Task: estimate the r²SCAN result for ZrY2P3 [I4/mmm, No. 139].
Answer: DOS near EF (about ±0.2 eV) 0.252 states/eV per atom

Q: What does GGA-PBEsol give for the (10-10) surface plane of SnInPd4Ca2 [P-3m1, No. 164] (3.9-Å-thick slab)?
A: The E_vac − EF is 3.43 eV.